First-principles data

formula	symmetry	case	theory	remark	isotropic ¹¹⁹Sn hyperfine coupling a [MHz]	axial ¹¹⁹Sn hyperfine coupling b (A∥ = a + 2b) [MHz]
rutile SnO2	P42/mnm	Pt on Sn's site, charge +1, spin 1/2, about D2h symmetry, nucleus: Sn with 6 O at 2.06 to 2.11 Å, 3.73 Å from the atom with the most spin, mean of 4 alike	DD-PBE0 on HSE06 geometries	the isotropic part lacks core polarization	7.57	-0.24